DFT results

## trigonal Pb4CGe3 (space group P3m1)
HSE06 results
volume per atom: 27.7 Å³ per atom

## monoclinic ordered KIn0.5Ga0.5Sb (space group Cm)
TPSSh results
volume per atom: 34.9 Å³ per atom